theta-Al₂O₃, Hf_Al-V_O pair, charge 0, spin 1/2, on the Al site with 6 O at a mean 1.93 Å and the O site with 3 Al at a mean 1.79 Å, about Cs symmetry, nucleus: Al with 3 O at 1.78 to 1.83 Å, 2.86 Å from the atom with the most spin, mean of 2 alike by PBEsol on HSE06 geometries (remark: the isotropic part lacks core polarization) => isotropic ²⁷Al hyperfine coupling a 220 MHz, axial ²⁷Al hyperfine coupling b (A∥ = a + 2b) 13.9 MHz
wurtzite AlN in P6₃mc, Hf_Al-Hf_Al pair, charge -1, spin 1/2, about Cs symmetry, nucleus: Al with 4 N at 1.77 to 1.90 Å, 3.32 Å from the atom with the most spin by hybrid DFT (HSE06) (remark: the isotropic part lacks core polarization) => isotropic ²⁷Al hyperfine coupling a 39.8 MHz, axial ²⁷Al hyperfine coupling b (A∥ = a + 2b) 2.50 MHz